DFT results

HSE06 predicts that Mg on Cu's site in stannite Cu2HgSiTe4 in I-42m has a transition level above valence band (+1/0) of 0.84 eV and a transition level below conduction band (+1/0) of 0.00 eV.